Calculated properties

With vdW-DF-cx, we obtain for trigonal NaIrS$_{2}$ (P-3m1) a hole conductivity effective mass (directional harmonic mean) of 0.922 m_e, a Voigt–Reuss–Hill shear modulus of 41.06 GPa, a Hill Young's modulus E$_{H}$ of 104.8 GPa, an elastic constant C$_{11}$ of 174.5 GPa and an elastic constant C$_{12}$ of 65.33 GPa.
With r²SCAN, we obtain for tetragonal CaTiO3 (I4/mcm) (remark: doubtful) a hole conductivity effective mass (directional harmonic mean) of 1.897 m_e.
With TM, we obtain for MgLa2TiO6 (R-3) a hole conductivity effective mass (directional harmonic mean) of 1.074 m_e.
With rVV10, we obtain for triclinic C$_{28}$H$_{12}$F$_{4}$N$_{4}$O$_{2}$S$_{2}$ (P-1) (P = 4 GPa) (remark: doubtful: the cell isn't fully relaxed) a hole conductivity effective mass (directional harmonic mean) of 0.788 m_e.